First-principles data

Compound; Symmetry; System; Method; Result; measured
ZrYSe2; R-3m; wavelength: 633, thickness: 10; PBEsol, from the optical spectrum; plasma energy of the free electrons 5.77 eV; -
SnCuLa3S7; P63; -; r2SCAN meta-GGA; formation energy -1.61 eV/atom; -
Nb3GeC; Cmcm; -; r2SCAN, from the optical spectrum; plasma energy of the free electrons 3.51 eV; -
ordered Rb0.5Na1.5Hg; P6/mmm; -; r2SCAN meta-GGA; net magnetic moment 0.00 μB/atom; -
AlNaCs2As2; Ibam; -; r2SCAN+rVV10; net magnetic moment 0.00 μB/atom; -
PdBaH3; I4/mcm; -; r2SCAN meta-GGA; net magnetic moment 0.00 μB/atom; -
ordered Hf0.5Zr0.5Cl3; P-31m; -; r2SCAN+rVV10; "density 3.87 g/cm³; energy above competing phases 42 meV/atom; cohesive energy 4.63 eV/atom"; -
Tl3(TeO3)F; R3m; -; r2SCAN meta-GGA; formation energy -1.18 eV/atom; -
PdH2; Fm-3m; -; r2SCAN meta-GGA; net magnetic moment 0.00 μB/atom; -
AgCs2SbI6; R-3; -; r2SCAN+rVV10, averaged at 300 K; mean hole mass 0.34 mₑ; -
LiICl4; P-1; -; r2SCAN meta-GGA; electronic permittivity 3.92; -
Pd2BaAs4; I4/mmm; -; r2SCAN meta-GGA; "density 6.51 g/cm³; energy above competing phases 115 meV/atom; cohesive energy 3.67 eV/atom; states at Fermi level 0.30 per eV per atom"; -
AlBr3; Imm2; -; r2SCAN+rVV10; formation energy -1.20 eV/atom; AlBr3 (P21/c): formation enthalpy -132 kcal/mol (298.15 K)
PtPdLi2; P-6m2; -; optB86b-vdW; net magnetic moment 0.00 μB/atom; -
alpha-ZrNCl; -; -; r2SCAN+D4; net magnetic moment 0.00 μB/atom; -
cubic K2CsSb; -; -; r2SCAN meta-GGA; "density 3.43 g/cm³; energy above competing phases -25 meV/atom; cohesive energy 1.80 eV/atom"; -